DFT results

Crystal & Symmetry & Method & Result \\
\hline
Y$_5$Zn$_2$Sb & I4/mcm & r2SCAN & incompressibility 61 GPa \\
CsBaPuCl6 & P-31c & r2SCAN+U & magnitude of C$_Q$(Ba) 33.9 MHz; max. NQR freq. (Ba) 17.0 MHz; main component V$_{zz}$ of the EFG tensor at Cl 3.36 ×10²¹ V/m²; EFG asymmetry parameter η at the Cl site 0.61; magnitude of C$_Q$(Cl) 6.65 MHz; max. NQR freq. (Cl) 3.53 MHz \\
ScTi2AlN & P4/mmm & r2SCAN & resistivity–mean free path product along the worst axis 13.4 ×10⁻¹⁶ Ω m² \\
LiMgHf$_2$Rh$_4$ & R$\bar{3}$m & r2SCAN & reflectivity at 450 nm 45 %; reflectivity at 550 nm 33 %; reflectivity at 633 nm 59 %; reflectivity at 650 nm 62 % \\
Ag$_2$Au$_3$In & Cmmm & r2SCAN & 4d-projected local density of states at the Fermi level per eV per silver atom 0.050; 5d-projected local density of states at the Fermi level per eV per gold atom 0.088; 5s-projected local density of states at the Fermi level per eV per indium atom 0.16; 5p-projected local density of states at the Fermi level per eV per indium atom 0.41 \\
Cs2TlScF6 & Fm-3m & r2SCAN & per-atom electron population of the occupied Sc(3d) states 1.1; centroid of the occupied Sc 3d PDOS (E$_{VBM}$ = 0) -3.27 eV; per-atom electron population of the occupied F(2p) states 5.7; centroid of the occupied F 2p PDOS (E$_{VBM}$ = 0) -2.63 eV \\
K4RuO4 & I4/m & r2SCAN & modulus of elasticity in shear 16.1 GPa; Young's modulus of elasticity 41.9 GPa; Poisson's ratio ν 0.30; density 3.28 g/cc; incompressibility K 34.0 GPa; universal elastic anisotropy index 1.5 \\
MgAg$_3$Ga$_6$ & Cmc2$_1$ & r2SCAN & atomic volume 18.1 Å^3/atom \\
Ni$_5$P$_6$TeO$_{24}$ & R3 & r2SCAN+U & m$_e$* (DOS) 6.1 m₀; conduction band effective density of states N$_c$ at 300 K 3.8e+20 per cm³; energy separation to the next conduction band of the same spin 0.09 eV; hole effective mass m$_p$* 11 m₀; m$_{dh}$* 8.4 m₀; effective DOS N$_v$ (T = 300 K) 6.1e+20 per cm³ \\
Ti3TaMn8 & P3m1 & r2SCAN & first-neighbor distance r(Mn–Mn) 2.41 Å; first-neighbor distance r(Ti–Ti) 2.85 Å; minimum titanium–tantalum bond distance d$_{min}$ 2.87 Å \\
Cs$_2$AgBaCl$_5$ & Cmc2$_1$ & r2SCAN+rVV10 & VB1–VB2 splitting 0.00 eV \\
Rb4Sb2S5 & Cm & r2SCAN+rVV10 shifted to the HSE06 gap & refractive index at 589 nm in a direction 8° from the a axis 2.05; RI at 589 nm (close to the ab-plane normal) 2.16; refractive index for 589 nm light polarised parallel to the b-axis 2.20 \\
Lu2FeB6 & Pbam & r2SCAN & interband ε$_2$ at 3 eV 15; interband ε$_2$ at 5 eV 8.1 \\
Pd$_{15}$Sn$_4$Te & P4/mmm & r2SCAN & unscreened Drude ħω_p 2.64 eV; minimum unscreened ħω_p over polarizations 1.97 eV; lowest plasmon energy 21.05 eV; localized surface plasmon resonance quality factor −ε$_1$/ε$_2$ at 633 nm 0.25; solar energy absorption of an opaque layer 36 %; T$_{vis}$ of a 10 nm film 16 % \\
TeS7Cl2 & Pnma & r2SCAN+rVV10 & per-atom electron population of the occupied Te(5s) states 1.9; centroid of the occupied Te 5s PDOS (E$_{VBM}$ = 0) -11.02 eV; per-atom electron population of the occupied Te(5p) states 3.1; per-atom electron population of the occupied S(3p) states 4.1; per-atom electron population of the occupied Cl(3p) states 5.4; centroid of the occupied Cl 3p PDOS (E$_{VBM}$ = 0) -2.24 eV \\
Ba3Fe2RhO9 & P-3m1 & r2SCAN+U & ΔH$_f$ -2.13 eV per atom \\